Calculated properties

compound	case	functional	remark	result
gas-phase reaction Al(C2H5)2I → Al(C2H5) + CH3CH2I	-	r2SCAN-D4//PBE0-D3(BJ)	not checked against measurements	reaction enthalpy at 298 K 318.5 kJ/mol
gas-phase silylation Ti(N(CH3)2)2Cl2 + SiH4 → Ti(N(CH3)2)(SiH3)Cl2 + HN(CH3)2	-	r2SCAN-D4//ωB97X-D3(BJ)	not checked against measurements	reaction enthalpy at 298 K 122.5 kJ/mol
the gas-phase silylation Ni(CH2CHCH2)Cp + SiH4 → Ni(CH2CHCH2)(SiH3) + CpH	-	CCSD(T)//ωB97X-D3(BJ)	not checked against measurements; a large T1 diagnostic	reaction enthalpy at 298 K 209.6 kJ/mol
gas-phase reaction SiCl3(CH2CH2CH3) + Si(OSiH3)3 → SiCl2(CH2CH2CH3) + SiCl(OSiH3)3	second reactant: a molecular model of an E′ centre, which is a threefold Si with an unpaired electron; surface modeled: silica	PW6B95-D3(BJ)//ωB97X-D3(BJ)	not checked against measurements	reaction enthalpy at 298 K -32.3 kJ/mol
formation of RhH(OH)Cl(PF3) from RhCl(PF3) and H2O by gas-phase oxidative addition	-	r2SCAN-D4//ωB97X-D3(BJ)	the same calculation in ωB97M-V missed its lab check on transition metals' reaction enthalpies; a species has a lower, rearranged form	reaction enthalpy at 298 K -72.0 kJ/mol
the gas-phase reaction ZnCl(NiPr2) → ZnHCl + iPrN=CMe2	-	ωB97M(2)//PBE0-D3(BJ)	not checked against measurements	reaction enthalpy at 298 K 88.7 kJ/mol
gas-phase oxidative addition Rh(C2H4)Cp + CH4 → RhH(C2H4)(CH3)Cp	-	CCSD(T)//ωB97X-D3(BJ)	the same calculation in ωB97M-V missed its lab check on transition metals' reaction enthalpies	reaction enthalpy at 298 K -40.1 kJ/mol
gas-phase reaction Ru(Me-amd)2(CO)2 + H2 → RuH(Me-amd)(CO)2 + HMe-amd	Me-amd: N,N'-dimethylacetamidinato	PBE0-D3(BJ)	not checked against measurements	reaction enthalpy at 298 K 47.5 kJ/mol; reaction entropy at 298 K and 1 bar 74 J/(mol K)
gas-phase reaction SnH3(OSiMe3) → SnH2 + SiMe3(OH)	-	r2SCAN-D4//PBE0-D3(BJ)	not checked against measurements	reaction enthalpy at 298 K 119.2 kJ/mol
the gas-phase ligand exchange RhCl(PF3)2 + AlI3 → RhI(PF3)2 + AlClI2	-	r2SCAN-D4//ωB97X-D3(BJ)	not checked against measurements	reaction enthalpy at 298 K -42.2 kJ/mol
gas-phase reaction Al(iPr-amd)I2 → AlI2 + iPr-amd	iPr-amd: N,N'-diisopropylacetamidinate	optB88-vdW//PBE0-D3(BJ)	not checked against measurements	reaction enthalpy at 298 K 472.2 kJ/mol
the gas-phase addition OsO4 + SiH4 → OsO3(SiH3)(OH)	-	r2SCAN-D4//ωB97X-D3(BJ)	not checked against measurements; a species has a lower, rearranged form	reaction enthalpy at 298 K 32.9 kJ/mol